At the hybrid DFT (HSE06) level, an In atom (bonded to 5 O at 2.09 to 2.36 Å and 1 H at 2.12 Å; bonded to the added H; 0.4 Å into the amorphous InGaZnO4 from the interface) at an O vacancy with added H (charge +1; 1.0 Å into the amorphous InGaZnO4 from the interface) in a stack of model 2 of the amorphous SiO2/amorphous InGaZnO4 heterostructure (remark: one small model of the interface; includes a wider rearrangement of the stack) shows a ground-state In partial charge from intrinsic atomic orbitals of 1.19 e.